BEEF-vdW run on stannite CdCu2GeSe4 (I-42m, No. 121) finished: lowest zone-center optical phonon frequency (negative if imaginary) = 44.62 cm⁻¹
DFT (PBEsol) run on CuAu-type MgIn finished: density of states within about 0.2 eV of the Fermi energy = 0.390 states/eV per atom, free-carrier plasma energy averaged over all directions = 9.632 eV, unscreened plasma energy in the basal plane = 9.847 eV, ωp ∥ c = 9.186 eV, orientation-averaged ρλ product = 7.771 10⁻¹⁶ Ω m², ρ0λ within the basal plane = 7.525 10⁻¹⁶ Ω m²
HSE06 hybrid DFT run on SrMn2P2 (P-3m1) (remark: doubtful: it relaxed to a cell whose proportions differ from the given one's by over 8%) finished: magnetization M = 2.00 μ_B/atom
MACE-MPA-0 (machine-learned potential) run on HfCu4Au (F-43m) finished: polycrystalline P-wave velocity = 4.364 km s⁻¹, transverse sound velocity vt of the polycrystalline aggregate = 2.274 km s⁻¹, θD^el = 314.7 K
DFT (PBEsol) run on MoHfB4 (Immm, No. 71) finished: bulk modulus K = 289 GPa
PBEsol+DMFT run on NiCuYP2 (I-4m2, No. 119), lattice fixed to that of CaCuNiP2 finished: maximum dynamically screened moment of a d shell in the paramagnetic state = 0.025 Bohr magnetons, largest equal-time local magnetic moment of any d shell = 0.949 Bohr magnetons, quasiparticle mass enhancement = 1.059
PBEsol+SOC run on Co6Ti4ScLu (I4/mmm, No. 139) finished: density of states within about 0.4 eV of the Fermi energy = 0.924 states/eV per atom, maximum spin magnetic moment on a single atom = 0.758 Bohr magnetons, highest atom-resolved orbital moment mL in absolute value = 0.036 Bohr magnetons
DFT (PBEsol) run on Sc3Na2KSe6 (Cm, No. 8) finished: calculated Eg^dir = 1.831 eV